Calculated properties

The etch step (*Ge)GeH2(OH) + HF(g) → *GeH + GeH2F(OH)(g) (HF breaking the last Ge-Ge back bond) on Ge(111), with one H on each top Ge atom (1.25 nm² cell) was studied in r2SCAN+rVV10, where its Ge-F distance at the transition state (a bond that the reaction forms) equals 2.08 Å, its Ge-H distance at the transition state (a bond that the reaction forms) equals 1.76 Å, its scissile F–H bond length in the transition structure equals 1.32 Å, its TS bond distance of the Ge–Ge bond cleaved in the reaction equals 2.89 Å and its lower limit on the imaginary-mode frequency ν$_i$ at the saddle point equals 905 cm⁻¹.